Compound; Symmetry; Case; Theory; Result
Ga6Mn5; C2/m; -; r2SCAN; net magnetic moment μ 0.00 Bohr magnetons per atom
Ni4YP2; P4_2/mnm; -; r2SCAN; bulk modulus K 182 GPa
Zn5Dy (11-21) surface; P6/mmm; -; r2SCAN; work function φ 4.21 eV
Ir4La8Sr; C2/m; -; the Boltzmann equation for a metal (r2SCAN, scaled by Ziman's formula, with PBEsol's spin-orbit correction); electrical resistivity due to phonon scattering at 77 K in the Ziman approximation, using r2SCAN with any correction for spin-orbit interaction 41.67 μΩ·cm
CoY3O6; R-3; temperature: 300; r2SCAN; lattice contribution to the c-axis thermal conductivity at 300 K from Boltzmann transport theory at the r2SCAN level 9.26 W/m-K
Nb6Zn7; R-3m; -; r2SCAN, from the optical spectrum; intraband plasma energy ħω_p 2.40 eV
CrNb4Si3; I4/mcm; -; r2SCAN, at 300 K with vibrations; V(300 K) from r2SCAN with phonon contributions 15.43 Å³/atom
AlAgO2; Pna2_1; -; r2SCAN; "G-modulus 32 GPa; Young modulus 88 GPa"
PdYSr; P2_1/c; -; r2SCAN; net magnetic moment μ 0.10 Bohr magnetons per atom
NaErTi2O6; Pmc21; -; r2SCAN+rVV10; bulk modulus K 173 GPa
CaMg2Bi2; P-3m1; -; r2SCAN; LTC in the direction of easiest heat flow at 300 K from the phonon Boltzmann equation at the r2SCAN level 4.92 W/m-K
CdCa4S5 (11-23) surface; R3m; -; r2SCAN; surface energy σ 0.60 J/m²
SrAg2In5; Immm; -; r2SCAN; computed bandgap energy 0.00 eV
MgZn3S4; P-43m; -; r2SCAN+rVV10; E_f -1.13 eV atom⁻¹
Ag2Ga2TeSe3; C2; temperature: 600, bands: hse06, carriers: holes, doping: 19; strained cells' stresses (r2SCAN); longitudinal elastic modulus (AMSET input) 77 GPa
In5MgO8; F-43m; -; r2SCAN; electrical resistivity due to phonon scattering at 300 K in the direction of highest conductivity (r²SCAN plus any spin-orbit coupling correction) 42.37 μΩ·cm